Calculated properties

one NH3 molecule on free-standing monolayer h-BN with a triangular nine-atom hole (six B and three N) whose 9 rim atoms each carry one H was studied in rev-vdW-DF2 on r2SCAN+rVV10 geometries (remark: r2SCAN+rVV10 missed its lab check on the few such cases measured; partly strain, at r2SCAN+rVV10's lattice constant), where its barrier to pass through the sheet from its physisorption well equals 0.22 eV.
the reduction half-cell [Au(OH)2(H2O)2]⁺ + 2 e⁻ ⇌ [Au(OH)2]⁻ + 2 H2O (aqueous) was studied in PBE0-D3(BJ)/SMD//B3LYP-D4 with 12 explicit outer waters (remark: the method's mean absolute error on like measurements is 0.19 V), where its standard reduction potential vs SHE equals 0.97 V.
Within r²SCAN, a Te dopant on an O site (Te_O) in monoclinic zirconia [P21/c, no. 14] (O site with 3 Zr ligands, mean bond length 2.09 Å, net spin moment 1 μB when the charge is +3 and 0 μB when it is +2, metastable geometry at charge +3) (remark: it has rearranged away from the named sites; one charge is never the lowest (negative U); such values missed their lab check) is found to have an emission width at 0 K (electron capture at charge +3) of 0.49 eV.
Within r2SCAN+rVV10, wurtzite GaN with Lu on 8.33% of the cation sites ((0001) film at -3% biaxial strain, one quasi-random Ga44Lu4N48 cell) is found to have an effective coordination number of Ga of 4.0, a mean bond length of Ga of 1.924 Å, an effective coordination number of Lu of 4.0, a mean bond length of Lu of 2.116 Å, an effective coordination number of N of 3.9 and a mean bond length of N of 1.932 Å.
Within r2SCAN ΔSCF, a S-vacancy complex (S_Ge–v_Ge) in germanium (at the measured lattice, charge -2, atom: Ge with 4 Ge at 2.50 to 3.11 Å, 2.0 Å from the defect) (remark: such values missed their lab check; one k-point can split like atoms by about 0.3 eV) is found to have a core-level Ge 2p binding-energy shift (relative to the perfect crystal) of -1.09 eV, an initial-state part of the Ge 2p shift (relative to the perfect crystal) of -1.09 eV and a final-state (screening) part of the Ge 2p shift (relative to the perfect crystal) of 0.00 eV.
Within rev-vdW-DF2 on r2SCAN+rVV10 geometries, a single Rh adatom on free-standing pristine monolayer h-BN under 4% biaxial tensile strain (remark: not checked against measurements) is found to have a barrier to pass through the sheet from where it lands of 4.82 eV.
Within ωB97X-D3(BJ), the transition state of the gas-phase reaction Mo(MeCp)(CO)(NO) + Si(NH2)4 → MoH(NHSi(NH2)3)(MeCp)(CO)(NO) (singlet path; second reactant: a molecular model of an amino group; surface modeled: silicon nitride) is found to have a H-N distance (breaking bond) of 1.58 Å, a H-N Mayer bond order (breaking bond) of 0.18, a Mo-H distance (forming bond) of 1.72 Å, a Mo-H Mayer bond order (forming bond) of 0.54, a Mo-N distance (forming bond) of 2.14 Å and a Mo-N Mayer bond order (forming bond) of 0.60.
the reaction CH2CHC* → CHCHC* + H* on Si-terminated IrSi(011) (axes b < a < c) was studied in harmonic transition-state theory on optB88-vdW//rev-vdW-DF2 (remark: the same calculation in rev-vdW-DF2 missed its lab check on barriers), where its log10 of the forward rate constant in s⁻¹ (200 °C) equals 4.3, its log10 of the forward rate constant in s⁻¹ (300 °C) equals 5.8, its log10 of the forward rate constant in s⁻¹ (400 °C) equals 6.8 and its log10 of the backward rate constant in s⁻¹ (300 °C, per site at unit coverages) equals 7.4.
Within RPBE + Boltzmann transport, LiIr [P-6m2] (remark: the same calculation in r2SCAN missed its lab check) is found to have an electron mean free path at 295 K, as ρλ over the phonon-limited resistivity (along a) of 8.14 nm, an electron mean free path at 295 K, as ρλ over the phonon-limited resistivity (along c) of 5.67 nm, a current-weighted electron mean free path at 295 K (along a) of 8.90 nm and a current-weighted electron mean free path at 295 K (along c) of 8.80 nm.
The etch step (*Si)3Si(OH) + H2O(g) + H2O(g) → (*Si)2Si(OH)2 + *SiH + H2O(g) (H2O breaking the Si-Si back bond, with a second H2O as the proton's relay) on (111)-oriented silicon in which every top surface atom carries one H atom (1.15 nm² surface cell) was studied in transition-state theory on HSE06-D3(BJ)//r2SCAN+rVV10 with a CCSD(T) cluster correction (remark: r2SCAN+rVV10 missed its lab check on barriers), where its log10 of the rate constant of crossing the barrier in s⁻¹ (from the adsorbed state, 25 °C) equals -34.6, its log10 of the rate constant of crossing the barrier in s⁻¹ (from the adsorbed state, 250 °C) equals -15.3 and its log10 of the rate constant of crossing the barrier in s⁻¹ (from the adsorbed state, 600 °C) equals -5.0.
Within PBEsol, hexagonal Cu3Sn [P63/mmc, no. 194] (after r2SCAN structural relaxation) is found to have a mean Fermi velocity of 10.4 ×10⁵ m/s.
Within r2SCAN with HSE06 band edges, a Sb dopant on a Si site (Sb_Si) in alpha-silicon nitride (Wyckoff 6c, CN = 4 (N), d_avg = 1.74 Å) (remark: an unsure finite-size correction; the carriers may be the host's own; a charge may not be stable; the host's gap may be too narrow; this method missed its lab check) is found to have a transition level above valence band (-2/-3) of 5.64 eV and a transition level below conduction band (-2/-3) of 0.49 eV.
Vacancies created by randomly removing Ta atoms in hexagonal tantalum disilicide [P6222, no. 180] (10% of Ta sites, equivalent to 3.2 per 100 total lattice sites) was studied in PBEsol, where its root-mean-square displacement of the atoms from their lattice sites equals 0.07 Å and its largest principal strain against the perfect crystal at equal volume (in any cell, uncertain by up to 2 points) equals 0.4 %.
the aqueous cleavage of the Si-O bond of Si(OSi(OH)3)F2-OSi(OH)3 (a cluster model of SiO2) by HF (extra explicit waters: 3, etchant: 1 M, mechanism: associative) was studied in ωB97M-V/SMD//B3LYP-D4 (remark: this method missed its lab check; the change with temperature is unreliable), where its Gibbs energy barrier at 80 °C (largest rise from the reactants or any minimum reached first) equals 47.9 kJ/mol and its log10 of the Eyring rate per bond in s⁻¹ (80 °C, 1 mol/L of etchant) equals 5.8.
The band of the antisymmetric Al-O stretch of O bonded to three Al and Hf (mixed with the skeletal bend at Al bonded to six O; one mode per cell) at the reacting site after the step HfCl4 → HfCl3* + Cl* on pristine α-Al2O3(0001) (cell area 1.4 nm²) was studied in rev-vdW-DF2 (remark: such values missed their lab check in r2SCAN+rVV10; the product may have lower forms), where its harmonic wavenumber equals 777 cm-1.
the 3-cation-layer rutile (P42/mnm) TiO2(101) slab in vacuum (uncovered surfaces) was studied in one-shot HSE06 on r2SCAN+rVV10 orbitals and geometries (remark: not checked against measurements), where its surface energy (mean of both faces) equals 1.3 J/m2.